Calculated properties

AlGaMgSe2STe (P1) / DFT (LDA) / calculated VBM–CBM gap 1.77 eV